Task: estimate the r2SCAN molecular dynamics result for one impact of a neutral 50 eV Ar atom on (100)-oriented Si slab with a 2×1 reconstruction and every dimer atom singly terminated by H (perpendicular incidence, path 0.35 Å from H lying 1.4 Å above the top and 0.28 Å from Si lying at the top itself, slab temperature 0 K, depths referenced to the highest host atom, positive downward) (remark: one trajectory, not a mean).
Answer: total kinetic energy of the slab atoms after 23.9 fs 15.67 eV, total kinetic energy of the slab atoms after 34.4 fs 37.65 eV, total kinetic energy of the slab atoms after 97.6 fs 13.95 eV, total kinetic energy of the slab atoms after 192.2 fs 12.55 eV, total kinetic energy of the slab atoms after 242.8 fs 12.04 eV and total kinetic energy of the slab atoms after 311 fs 8.84 eV